Simulation summary

DFT-r2SCAN gives a tetragonal Zr2TaSi2(100) slab (P4/mbm) (6.8 Å thick) a work function Φ of 3.68 eV.
DFT-PBEsol gives a (110) thin film of ScTiCo2 (approximately 8 Å thick) an average DOS within approximately ±0.2 eV of the Fermi level of 0.820 states/eV per atom, a maximum local spin moment of 0.000 μ_B and a near-E_F spin polarization of -0.37 %.
PET-MAD-S 1.6 (machine-learned potential) predicts that a neutral missing Pd atom in tetragonal RuRh5Pd2 (I4/mmm) (vs. pure elements, 32 atoms/cell) has a formation energy of 1.86 eV.
DFT-PBEsol gives cubic ScZrRuCo (F-43m) a lowest optical phonon frequency at Γ (imaginary shown as negative) of 176.1 cm-1.
DFT-PBEsol predicts that trigonal TlMnAsI6 (P312) has a maximum local spin moment of 4.421 μ_B.
DFT-PBEsol gives a neutral missing La atom (20-fold site) in triclinic LaPt5Sb (P-1) (supercell of 42 atoms) an average DOS within approximately ±0.4 eV of the Fermi level of 0.624 states/eV per atom.
DFT-PBEsol predicts that a monoclinic Ag5Cu(010) slab (Cm) (5.6 Å thick) has a work function Φ of 4.31 eV.
DFT-HSE06 gives a neutral missing Sb atom (site 1 of 2) in monoclinic La5YSb6 (C2/m) (vs. pure elements, 36 atoms/cell) (remark: doubtful: it includes the strain energy of another functional's geometry) a formation energy of 3.31 eV.
OFR2 predicts that an orthorhombic gallium orthotantalate(110) slab (Pnc2) (8.5 Å thick) has an electron affinity of 4.69 eV.
optB88-vdW gives Te substituting for Ta (site 2 of 2) in 6R-TaS2 (R3m) (1 in 8) an average DOS within approximately ±0.4 eV of the Fermi level of 0.453 states/eV per atom.
DFT-PBEsol gives a (010) thin film of V2FePt3 (thickness ≈ 11 Å, indexed as {110} in the underlying tetragonal cell, Pd substituted for the outermost Pt) (remark: doubtful) a work function Φ of 4.52 eV.
DFT-r2SCAN predicts that a neutral Pt-on-Y antisite in YRhPt (Imma) (36-atom cell) has an average DOS within approximately ±0.4 eV of the Fermi level of 0.680 states/eV per atom.
DFT-r2SCAN gives a cubic MgS2(001) slab (Pa-3) (9.1 Å thick) an ionisation energy of 5.80 eV.
DFT-HSE06 predicts that a Zn-for-Cd substitution (site 3 of 3) in monoclinic Cd3AsI3 (Pm) (on 1 of 12 sublattice sites) has a calculated largest eigenvalue gap in the neighborhood of the Fermi level of 1.878 eV and a calculated ε(lowest unoccupied) − ε(highest occupied) of 1.878 eV.
DFT-r2SCAN gives a neutral missing Sc atom (next to 6 Al, 2 Ir and 6 Sc) in orthorhombic Sc4IrAl3 (Pmmm) (supercell of 32 atoms) an average DOS within approximately ±0.4 eV of the Fermi level of 0.427 states/eV per atom.
DFT-HSE06 gives a 2D form of rhombohedral BaPb2C2O6F2 (R-3m) (3 ML) a calculated lowest direct band-gap energy E_dir of 5.320 eV.
DFT-r2SCAN predicts that a neutral missing Hf atom in tetragonal HfPt6Cu (P4/mmm) (supercell of 32 atoms) has an average nearest-neighbor outward relaxation at the defect site of -0.043 angstrom and a maximum atomic displacement in the host lattice of 0.054 angstrom.
HSE12 predicts that a monoclinic Cs2BaI4(001) slab (C2/m) (9.3 Å thick) has a calculated lowest direct band-gap energy E_dir of 4.777 eV.
DFT-r2SCAN gives a neutral missing Ag atom (site 2 of 3) in monoclinic Pt2Ag3 (P2/m) (in the platinum-rich limit, using a cell of 30 atoms) a formation energy of 1.05 eV.
DFT-r2SCAN predicts that C40 niobium disilicide (P6222) has an a of 4.793 angstrom and a unit-cell edge length c of 6.576 angstrom. When NbSi2 (P6222) is measured, a = 4.78, c = 6.57 Å (CrSi2 type).
DFT-r2SCAN predicts that a neutral Pb-on-S antisite defect in monoclinic MgPbSSe (P2/m) (supercell of 32 atoms) has a net spin magnetic moment per cell of 2 μ_B and a maximum local spin moment of 0.551 μ_B.
DFT-PBEsol predicts that trigonal Ba2SrBi2 (P-3m1) has a Hill-averaged shear modulus G_H of 11.35 GPa, a Hill-averaged Young's modulus of 29.84 GPa, an elastic tensor component C11 of 43.72 GPa, an elastic tensor component C12 of 23.97 GPa, an elastic tensor component C13 of 16.37 GPa and an elastic tensor component C33 of 41.25 GPa.
DFT-PBEsol predicts that a cubic VMnRuCo(110) slab (F-43m) (6.2 Å thick) (remark: doubtful) has an average DOS within approximately ±0.2 eV of the Fermi level of 1.050 states/eV per atom, a near-E_F spin polarization of 11.39 % and a maximum local spin moment of 3.511 μ_B.
DFT-PBEsol predicts that a Mn-for-Ti substitution (3-fold site) in rhombohedral Ti8C5 (R-3m) (on 1 of 16 sublattice sites) has an average DOS within approximately ±0.4 eV of the Fermi level of 0.494 states/eV per atom, a near-E_F spin polarization of 2.94 %, a net spin magnetic moment per cell of 1.136 μ_B and a maximum local spin moment of 1.301 μ_B.
MACE-MPA-0 (machine-learned potential) predicts that hexagonal Hf6PtP2 (P-62m) has a Hill-averaged shear modulus G_H of 62.02 GPa, a Hill-averaged Young's modulus of 163.7 GPa, an elastic tensor component C11 of 220.6 GPa, an elastic tensor component C12 of 124.7 GPa, an elastic tensor component C13 of 114.6 GPa and an elastic tensor component C33 of 215.5 GPa.
EAM (force field) predicts that the (001) surface of PtAg8 (I4/mmm) (4.0 Å film) has an E_surf of 1.12 J/m².
DFT-HSE06 predicts that a Fe-for-In substitution in cubic indium pyrosilicate (Fd-3m) (on 1 of 8 sublattice sites) has a calculated largest eigenvalue gap in the neighborhood of the Fermi level of 2.660 eV, a calculated ε(lowest unoccupied) − ε(highest occupied) of 2.660 eV, a net spin magnetic moment per cell of 5 μ_B and a maximum local spin moment of 4.218 μ_B.
mBEEF predicts that tetragonal Rb2MgCl2I2 (I4/mmm) (remark: doubtful: it includes the strain energy of another functional's geometry) has a formation enthalpy of -1.92 eV/atom.
MACE-MPA-0 (machine-learned potential) predicts that a vanadium-for-Cr substitution in rhombohedral Mo2CrMn3 (R-3m) (on 1 of 4 sublattice sites) has an energy of substitution of -0.47 eV.
DFT (LDA) gives tetragonal PbCd3Se4 (I-42m) a calculated band-gap energy of 1.07 eV.
vdW-DF2 gives a Zn-for-Co substitution in rhombohedral Sc4IrCo2 (R-3m) (on 1 of 8 sublattice sites) an average DOS within approximately ±0.4 eV of the Fermi level of 0.633 states/eV per atom.
HSE03 gives a neutral Pt-on-Pd antisite defect in cubic MgTiPtPd (F-43m) (supercell of 32 atoms) an average DOS within approximately ±0.4 eV of the Fermi level of 0.590 states/eV per atom.